Q: What does r2SCAN+rVV10 give for the reaction [C2H2N3]* + Mo(CO)6 → [C2H2N3]Mo(CO)5* + CO at a full inhibitor layer of 1,2,4-triazole (bound by triazole + NH2* → C2H2N3* + NH3; 3.4 per nm²) on amorphous Si3N4 with 4.3 NH2 and 4.3 NH per 100 Å² of surface (1.16 nm² periodic slab model) (remark: one patch of a glass that a learned potential made; the slab has a lower form)?
A: The Bader net atomic charge of the reacting N at the saddle point is -1.23 e, the Bader net atomic charge of the reacting Mo at the saddle point is 1.45 e and the Bader net atomic charge of the reacting C at the saddle point is 1.14 e.

Q: What does r2SCAN+rVV10 give for the reaction SiH4(g) → SiH3* + H* (dissociative adsorption; SiH3 goes to the N atom and H to the Ga atom) at two bonded surface atoms (bare Ga and bare N) on clean GaN(11-20) (1.14 nm² cell)?
A: The Bader net atomic charge on the reacting N atom, transition state is -1.79 e, the Bader net atomic charge on the reacting Ga atom, transition state is 1.57 e, the Bader net atomic charge on the reacting Si atom, transition state is 2.84 e and the Bader net atomic charge on the reacting H atom, transition state is -0.68 e.